{"compound": "triclinic C8H20Cu2I2N4S4", "space_group": "P-1, triclinic", "system": "biaxial ε∥ = +0.75%, (010) plane", "method": "DSH+SOC", "calculated bandgap [eV]": 4.90}
{"compound": "orthorhombic NbNiSi3", "space_group": "Cmmm, orthorhombic", "system": "uniaxially strained by +0.8% along [001]", "method": "r2SCAN meta-GGA", "calculated bandgap [eV]": 0.00}
{"compound": "orthorhombic MnNi2", "space_group": "Pnma, orthorhombic", "method": "PBEsol+DMFT", "calculated bandgap [eV]": 0.00}
{"compound": "tetragonal SrPbSn2O6", "space_group": "I-42m, tetragonal", "method": "DFT-LDA", "calculated bandgap [eV]": 1.39}
{"compound": "monoclinic ordered GaSb0.25As0.75", "space_group": "Cm, monoclinic", "system": "uniaxially strained by -1.5% along [001]", "method": "N12", "calculated bandgap [eV]": 0.00, "lab value": "GaSb0.25As0.75 (alloy, F-43m): band gap 1.08 eV (film, 300 K, photoemission)"}
{"compound": "2H-CuAlO2", "method": "HSEsol", "calculated bandgap [eV]": 3.46}
{"compound": "θ-TaN", "space_group": "P-6m2, hexagonal", "method": "HSE06 hybrid DFT", "calculated bandgap [eV]": 0.00, "lab value": "TaN (ε, hexagonal B35): band gap 0 eV (a metal, no gap)"}
{"compound": "tetragonal Hf2VIn", "space_group": "P4/mmm, tetragonal", "system": "ε_biax = +1% in the (001) plane, all other strains zero", "method": "r2SCAN meta-GGA", "calculated bandgap [eV]": 0.00}
{"compound": "tetragonal Cs2CuAuCl2Br4", "space_group": "I4/mmm, tetragonal", "system": "uniaxially strained by -1% along [100]", "method": "HSE06 hybrid DFT", "calculated bandgap [eV]": 1.29}
{"compound": "monoclinic TiSnS2Se2", "space_group": "Cm, monoclinic", "system": "uniaxially strained by -2.4% along [010]", "method": "TM", "calculated bandgap [eV]": 0.00}
{"compound": "monoclinic C3H3BrN2O3", "space_group": "P2_1/m, monoclinic", "system": "biaxial ε∥ = +0.5%, (001) plane", "method": "DFT-LDA", "calculated bandgap [eV]": 3.13}
{"compound": "Ga7AlTe8", "space_group": "P3m1", "system": "on the lattice of Ga7AlSe8", "method": "vdW-DF2", "calculated bandgap [eV]": 0.00}
{"compound": "simple hexagonal Si", "space_group": "P6/mmm, hexagonal", "method": "DFT (PBEsol)", "calculated bandgap [eV]": 0.00, "lab value": "Si (diamond, Fd-3m): band gap 1.11 eV (298 K)"}
{"compound": "tetragonal Cu2GaAsSe4", "space_group": "I-4, tetragonal", "method": "PBE0-1/3", "calculated bandgap [eV]": 2.26}
{"compound": "Au2Cu", "space_group": "Cmcm", "method": "optB88-vdW", "calculated bandgap [eV]": 0.00}
{"compound": "tetragonal Ti4VIn3", "space_group": "I4/mmm, tetragonal", "system": "uniaxially strained by +2% along [100]", "method": "DFT (PBEsol)", "calculated bandgap [eV]": 0.00}
{"compound": "Ba4ZrSn2RuO12", "space_group": "R-3m", "method": "HSE06 hybrid DFT", "calculated bandgap [eV]": 2.32}
{"compound": "trigonal InGeP", "space_group": "P3m1, trigonal", "system": "biaxial ε∥ = +0.75%, (0001) plane", "method": "B1WC", "calculated bandgap [eV]": 0.71}
{"compound": "Ca6HfS8", "space_group": "Fm-3m", "system": "+3% uniaxial strain along [111], other dimensions held", "method": "HSE06 hybrid DFT", "calculated bandgap [eV]": 3.30}
{"compound": "tetragonal Zn4Bi2O", "space_group": "I4/mmm, tetragonal", "method": "HSE06 hybrid DFT", "calculated bandgap [eV]": 0.00}
{"compound": "LaRuC2", "space_group": "Cmcm", "system": "+3% shear strain between [001] and [100]", "method": "r2SCAN meta-GGA", "calculated bandgap [eV]": 0.00}
{"compound": "rhombohedral Hg2Zn5S5Se2", "space_group": "R3m, rhombohedral", "system": "biaxial ε∥ = -0.8%, (0001) plane", "method": "HSE06 hybrid DFT", "calculated bandgap [eV]": 1.71}
{"compound": "orthorhombic AuCo2Sn2", "space_group": "Pmma, orthorhombic", "method": "PBEsol+DMFT", "calculated bandgap [eV]": 0.00}
{"compound": "triclinic C20H10N4O2", "space_group": "P-1, triclinic", "method": "r²SCAN+D3(BJ)", "calculated bandgap [eV]": 1.31}
{"compound": "monoclinic Ga2Si2O7", "space_group": "C2/m, monoclinic", "system": "uniaxially strained by -1.2% along [001]", "method": "TASK", "calculated bandgap [eV]": 5.80}
{"compound": "V4C3", "space_group": "R-3m", "method": "r2SCAN meta-GGA", "calculated bandgap [eV]": 0.00}
{"compound": "orthorhombic BaTiO3", "method": "GLLB-SC", "calculated bandgap [eV]": 4.47, "lab value": "BaTiO3 (tetragonal, P4mm): band gap 3.2 eV"}
{"compound": "Ca2Cu2BiSb", "space_group": "P-4m2", "method": "HISS+SOC", "calculated bandgap [eV]": 0.00}
{"compound": "tetragonal Co5CuP", "space_group": "P4/mmm, tetragonal", "method": "HSE06 hybrid DFT", "calculated bandgap [eV]": 0.00}
{"compound": "tetragonal K2BaIrO4", "space_group": "I-4m2, tetragonal", "system": "biaxial ε∥ = +2%, (001) plane", "method": "HSE06 hybrid DFT", "calculated bandgap [eV]": 2.41}
{"compound": "cubic ordered SrTe0.75S0.25", "space_group": "Pm-3m, cubic", "system": "uniaxially strained by -1% along [001]", "method": "PBE0", "calculated bandgap [eV]": 3.42}
{"compound": "tetragonal Rb2TiWN4", "space_group": "I-4, tetragonal", "system": "ε_biax = +2% in the (001) plane, all other strains zero", "method": "HISS+SOC", "calculated bandgap [eV]": 3.12}